DFT results

PBEsol run on Ge1 La1 Pd2 Si1 (I4mm), at the lattice parameters of LaCu2GeSi finished: lowest optical phonon at the zone centre (negative if imaginary) = 110.7 cm⁻¹
r2SCAN run on As1 Ga1 Ge1 (R-3m) (remark: without LO-TO splitting) finished: highest zone-center phonon = 296 cm⁻¹